Computed values

[r2SCAN] manganese titanium tungsten selenide MnTiW4Se12 (P-6): formation energy = -0.66 eV per atom
[r2SCANh] Mg16TcAs7N24 (Pm): formation energy = -0.65 eV per atom
[r2SCAN] intermetallic MnFe2Ni (P4/mmm): formation energy = 0.01 eV per atom
[r2SCAN] Ba16Sr7HgU8O48 (I4/mmm): formation energy = -3.20 eV per atom
[r2SCAN+rVV10] rubidium copper selenide RbCuSe (Pnma): formation energy = -0.79 eV per atom
[r2SCAN] Ba8Hf3Sb4O24 (Cmmm): formation energy = -2.86 eV per atom
[vdW-DF-cx] AlO(OH) (R3m): formation energy = -2.38 eV per atom [measured: AlO(OH) (boehmite, Cmcm): formation enthalpy -983.6 kJ/mol (298 K)]
[r2SCAN] Th2Co3Ga (P63/mmc): formation energy = -0.16 eV per atom
[r2SCAN] BaLa10Ru7Rh3Si8O (Amm2): formation energy = -0.96 eV per atom
[r2SCAN] sodium strontium bromide Na2SrBr4 (Pbam): formation energy = -2.03 eV per atom
[HSEsol] wurtzite AlN (P63mc): formation energy = -1.60 eV per atom [measured: formation enthalpy -318 kJ/mol (298.15 K)]
[r2SCAN] lithium tantalum oxide LiTaO2 (P-6m2): formation energy = -2.58 eV per atom
[r2SCAN+rVV10] strontium tantalum oxide Sr3Ta4O13 (P21): formation energy = -3.34 eV per atom
[HSE06] bismuth magnesium vanadium oxide BiMg2VO6 (Pnma): formation energy = -2.33 eV per atom
[r2SCAN] intermetallic Y3Pt4Al7 (C2/m): formation energy = -1.09 eV per atom
[r2SCAN+rVV10] Hg5Cd11P32 (P1): formation energy = -0.11 eV per atom
[r2SCANh] magnesium ruthenium tungsten oxide Mg11RuW12O48 (P2): formation energy = -2.52 eV per atom
[r2SCAN] La2SnF8 (R-3m): formation energy = -3.87 eV per atom
[r2SCAN] Zr2NF2 (P-3m1): formation energy = -2.69 eV per atom
[r2SCAN+rVV10] K2AgCu2SeS2 (Cmcm): formation energy = -0.64 eV per atom
[r2SCAN] niobium aluminum carbide Nb12Al3C8 (P63/mcm): formation energy = -0.66 eV per atom
[r2SCAN+U] lithium magnesium nickel oxide LiMgNiO3 (Cm): formation energy = -1.99 eV per atom
[r2SCAN+rVV10] Cs6SbTe5O11F7 (P-1): formation energy = -1.96 eV per atom
[r2SCAN+rVV10] thallium titanium oxide Tl8TiO6 (R-3): formation energy = -1.19 eV per atom